{"compound": "clean Ir(111) single-crystal surface", "system": "ordered monolayer of the sulfonic acid C12H26O3S (R-SO3H → RSO3* + ½ H2, R = dodecyl), grafting density 5.24 molecules/nm², 1 per simulation cell", "method": "BEEF-vdW on rev-vdW-DF2 geometries", "remark": "not checked against measurements; a thicker slab probably binds a little more strongly", "reaction energy per molecule (from the uncoated surface and the gas, negative if favourable) [eV]": -0.92}